Calculations on the reaction CpH* → (Cp)* + H* on N-terminated ε-TaN(10-11) with harmonic transition-state theory on r²SCAN+rVV10//rev-vdW-DF2 (remark: the same calculation in rev-vdW-DF2 missed its lab check on barriers) yield a log10(kf/s⁻¹) at 200 °C of 0.0, a log10(kf/s⁻¹) at 300 °C of 2.5, a log10(kf/s⁻¹) at 400 °C of 4.2, a log₁₀(k_−1/s⁻¹), reverse step, per site with θ = 1 for each reacting adsorbate, T = 300 °C of -4.5 and a log₁₀ of the surface reaction probability per collision from the gas phase at 300 °C of 0.0.
Calculations on Au(Ga) in α-gallium oxide with r²SCAN with HSE06 band edges (remark: spin-orbit coupling matters here, and is left out; less sure for a partly filled d or f shell; the host's gap may be too narrow) yield a (2-/-) thermodynamic transition level above the valence band edge of 3.68 eV and a (2-/-) thermodynamic transition level below the conduction band edge of 0.96 eV.
With DD-RSH-CAM, we obtain for O(F) in rutile magnesium fluoride (remark: the host's gap may be too wide; this method missed its lab check) a (-/0) thermodynamic transition level above the valence band edge of 8.96 eV and a (-/0) thermodynamic transition level below the conduction band edge of 5.25 eV.
With DD-PBE0 on HSE06 geometries, we obtain for W(Si) in diamond cubic silicon (space group Fd-3m) (charge state 0, S = 1, approximately Td symmetry) a total spin population on the Si atoms of 0.49 electrons and a total spin population on the W atoms of 1.50 electrons.
Calculations on zinc blende AlN with Zn on 16.7% of the cation sites and Ti on 16.7% of the cation sites (stress-free, one quasi-random Al32Zn8Ti8N48 cell) with HSE06 on r²SCAN+rVV10 geometries (remark: this method missed its lab check) yield a calculated band gap (counting any defect levels) of 2.76 eV.
With GGA-PBEsol, we obtain for the P21/c monoclinic phase of Hf0.5Zr0.5O2 with Si dopants occupying 6.25% of cation sites (fully relaxed Hf15Zr15Si2O64 supercell, one special quasi-random structure) (remark: not checked against measurements) a calculated band gap (counting any defect levels) of 3.84 eV.
With r²SCAN, we obtain for an O atom (bonded to 2 In and 1 Zn; to 4 In without the defect; 1.78 Å from the defect) at an O vacancy (charge +2; the missing O was bonded to 3 In and 1 Zn; nearest metals Zn at 1.9 Å, In at 1.9 Å, In at 2.6 Å, In at 2.9 Å and In at 3.0 Å) in non-crystalline In–Ga–Zn oxide with [In]:[Ga]:[Zn] = 3:1:2 (remark: such values missed their lab check; a learned potential made the glass) a ¹⁷O C_Q of -3.21 MHz and a quadrupolar asymmetry of 0.54.
With r²SCAN, we obtain for Rb2LaNb2O7 (space group Cmcm) (axes c < b < a) an a-axis lattice constant of 22.425 Å, a b-axis length of 5.706 Å and a lattice parameter c of 5.692 Å.
Calculations on the elementary step cyclo[CH2CH2CHCHCH]* → c-C5H6* + H* on the silicon-terminated CoSi2(111) surface with rev-vdW-DF2 (remark: not checked against measurements) yield a reaction energy with each species adsorbed separately of 0.14 eV.
Calculations on the gas-phase dissociative electron attachment e⁻ + IrCp(CO)(SMe2) → IrCp(SMe2)⁻ + CO with ωB97M-V//ωB97X-D3(BJ) (remark: not checked against measurements) yield a thermochemical threshold at 0 K of 2.23 eV.
With RPBE//rev-vdW-DF2, we obtain for transfer of NO from adsorbed Co(NO) to the Co(0001) surface, leaving a Co adatom (remark: a ligand is bound by another atom than usual) a forward barrier Ea,fwd, referenced to the adsorbed reactant of 0.09 eV.
Calculations on As on O's site in monoclinic ZrO2 (space group P21/c) (charge 0, spin 1/2, on the O site with 3 Zr at a mean 2.09 Å, about C1 symmetry, nucleus: O with 4 Zr at 2.10 to 2.35 Å, 2.88 Å from the atom with the most spin) with HSE (remark: this charge is never the stable one) yield a ¹⁷O principal hyperfine coupling constant (smallest in magnitude) of -7.46 MHz, an intermediate-magnitude principal value of the ¹⁷O hyperfine tensor of -7.56 MHz, an oxygen-17 hyperfine interaction tensor eigenvalue farthest from zero of -13.9 MHz and a core-polarisation term of the isotropic ¹⁷O HFCC of 1.53 MHz.